We ran SevenNet-l3i5+D3(BJ) (machine-learned potential) on the Vac(S)⁰ defect (site 4 of 4) in MoSSe [No. 156] (36-atom cell, from the pure elements) and found that its formation energy E_f is 3.2 eV.